First-principles data

monoclinic Ga2O3, substitutional calcium on the gallium site neighboring an interstitial hydrogen atom (Ca_Ga–H_i), 6-fold O-coordinated Ga site, mean distance 2.00 Å, total magnetic moment 1 μB for q = +1 and 0 μB for q = 0 by DD-r2SCAN => transition level above valence band (+1/0) 1.26 eV, transition level below conduction band (+1/0) 4.28 eV
amorphous In-Ga-O with In:Ga = 1:5, O atom (bonded to 3 Ga; to 2 Ga without the defect; 3.86 Å from the defect) at interstitial H (charge -1; as a hydroxyl; nearest metals Ga at 2.3 Å, Ga at 2.7 Å, Ga at 2.7 Å, Ga at 2.7 Å and In at 2.8 Å) by DFT-r2SCAN (remark: such values missed their lab check; a learned potential made the glass; metals trap two of the electrons, and in HSE06 such forms are almost never as stable as charge +1; includes a lasting rearrangement of the glass) => quadrupole coupling C_Q of ¹⁷O 4.85 MHz, field-gradient asymmetry η 0.76
rutile GeO2 [P42/mnm, #136], substitutional osmium on the germanium site (Os_Ge), charge +2, atom: O with 1 Os at 1.87 Å and 2 Ge at 1.98 Å, 1.9 Å from the defect by DFT-r2SCAN => Bader charge of O (ground state) -1.08 e, change in the Bader charge of O (from the perfect crystal) 0.21 e
decomposition of Co(CO)2* to Co(CO)* + CO* on the (110) face of CoAl terminated by both aluminum and cobalt and carrying 13.2 Al adatoms per square nanometer, supercell area of 0.91 nm² by rev-vdW-DF2 (remark: this method missed its lab check on clean surfaces' barriers) => activation barrier from the adsorbed reactant 0.65 eV, reverse activation barrier from the separately adsorbed products 1.10 eV, energy of the transition state less that on the clean surface, both relative to the gas -0.65 eV
amorphous phase of In-Ga-Zn-O with 1:4:1 cation stoichiometry, O atom (of a hydroxyl; neighbours Ga at 1.91 Å (which has 4 O), Zn at 2.19 Å (4 O), In at 2.37 Å (6 O); H at 0.989 Å; 0.99 Å from the defect) at interstitial H (charge +1; as a hydroxyl; nearest metals Ga at 2.3 Å, Zn at 2.3 Å, Ga at 2.4 Å, Ga at 2.5 Å and In at 2.8 Å) by HSE06 ΔSCF on r2SCAN geometries (remark: a learned potential made the glass; without the cell's charged background, about 0.2 eV higher per unit of positive charge) => core-level O 1s binding-energy shift (relative to its element's mean in the defect-free film) 1.45 eV
CuAu-type GaInAs2, substitutional beryllium on the gallium site neighboring an interstitial hydrogen atom (Be_Ga–H_i), In and Ga in alternate (001) planes (the real alloy is mostly random), charge 0, Cs symmetry, atom: the defect's H, with 1 As and 1 Be as neighbours by DFT-r2SCAN (remark: the cell may be too small) => bond angle As-H-Be 169 degrees
monoclinic HfO2, substitutional sulfur on the oxygen site neighboring substitutional scandium on the hafnium site (S_O–Sc_Hf), charge -1, on the O site with 3 Hf at 2.04 to 2.14 Å, atom: Hf with 6 O at 2.10 to 2.20 Å and 1 S at 2.37 Å, 2.4 Å from the defect by HSE06 ΔSCF on r2SCAN geometries (remark: such values missed their lab check, which had only other elements; the frozen core may make Hf's shifts 10 to 20% too large) => core-level Hf 4f binding-energy shift (relative to the perfect crystal) -0.45 eV
WC [P-6m2, #187], substitutional rhenium on the tungsten site (Re_W), chemical-potential range limited by precipitation of the pure elements or by vacancies forming spontaneously, without other compounds as competing phases by RPBE on r2SCAN geometries (remark: not checked against measurements) => solution energy (W-rich, Re from bulk Re) 0.14 eV, solution energy (C-rich, Re from bulk Re) -0.27 eV
m-ZrO2, substitutional strontium on the zirconium site neighboring substitutional titanium on the zirconium site (Sr_Zr–Ti_Zr), lowest formation energy configuration for each q by DFT-HSE06 (remark: the pair may not be bound; the supercell may bias an open shell's anisotropy; not checked against measurements) => change in formation energy at a hydrostatic volume change of -1.5% (charge -3, Fermi level at the valence band top) 269 meV, change in formation energy at a hydrostatic volume change of +1.5% (charge -3, Fermi level at the valence band top) -238 meV, change in formation energy at -2% biaxial strain in the (001) plane (charge -3, Fermi level at the valence band top) 668 meV, change in formation energy at +2% biaxial strain in the (001) plane (charge -3, Fermi level at the valence band top) -545 meV, change in formation energy at -1% strain under uniaxial stress along [100] (charge -3, Fermi level at the valence band top) 180 meV, change in formation energy at +1% strain under uniaxial stress along [100] (charge -3, Fermi level at the valence band top) -185 meV
Ru atom dissolved interstitially in amorphous Ge2As3Se5, most stable site in each amorphous cell, cell-averaged by PBEsol on r2SCAN geometries (remark: not checked against measurements; a learned potential made the glass; the guest binds to a flaw of the glass in some cells; charge or spin leaves the guest in some cells; a charge between them is left out, as it didn't stay on the guest; inside a band) => transition level above valence band (+4/+2) -0.58 eV
SiH2CH3–H bond-breaking step SiH3CH3* → SiH2CH3* + H* on Si-terminated t-MoSi2(112) with 4.0 PF3 nm⁻² preadsorbed, supercell area of 1.24 nm² by RPBE//rev-vdW-DF2 (remark: the surface itself rearranges; the layer rearranges into a lower form than its reference; the layer has a lower arrangement that the search missed; counts from the reactant's rearranged layer; the top may be too high, as its layer is in a higher form than the reactant's; the search may have missed a lower arrangement of the layer; only an estimate, as no saddle converged; the reactant is unbound in this method, so this means little) => activation barrier from the adsorbed reactant 1.15 eV
c-In2O3, substitutional lead on the indium site (Pb_In), In site with C2 symmetry, charge state +1, free-carrier scattering neglected, defect concentration 1 × 10²⁰ cm⁻³ by r2SCAN + T-matrix and Boltzmann transport (remark: this method missed its lab check on dopants that give free carriers; the defect's scattering is probably a little low) => lattice thermal conductivity at 200 K 20.3 W/(m K), lattice thermal conductivity at 400 K 9.10 W/(m K), lattice thermal conductivity at 600 K 6.11 W/(m K)